Computed values

According to HSE, Ca4AuCu (space group I422) (-1% biaxial strain in the (001) plane) has a theoretical energy gap of 0.00 eV. At the HSE level, SrThBr$_{6}$ (space group R-3) (lattice parameters set to SrThCl$_{6}$ values) shows a theoretical smallest direct gap of 5.482 eV.